According to r2SCAN+rVV10, against HSE06's band edges, an Al dopant on a Si site in Zn12Sn5Si7N24 [No. 1] has an ionisation energy of the Al acceptor (E_A − E_VBM) of 0.47 eV and a depth ΔE of the deepest defect level from the closer of E_c and E_v of 0.47 eV.